ordered Zr0.5Ti0.5FeH [C2/m, No. 12]; DFT (r2SCAN); mean nearest-neighbour (NN) spacing: 1.911 angstrom; unit-cell parameter a: 8.708 angstrom; length of lattice vector b: 6.020 angstrom; cell length c: 6.395 angstrom; conventional unit cell angle β: 132.8 deg; average distance between Ti and its 4 nearest neighbours: 2.198 angstrom
K2NiPbN6O12 [Fm-3, No. 202], neutral V_O, 44-site supercell; vdW-DF-cx; cell spin magnetic moment: 4 Bohr magnetons; maximum site-projected spin moment: 1.342 Bohr magnetons